Pd7Au5 (C2/m) was studied in r²SCAN, where its average volume per atom equals 16.0 Å³/atom.
Within r²SCAN, Hf8RuTe6 (Pmmn) is found to have an average volume per atom of 25.3 Å³/atom.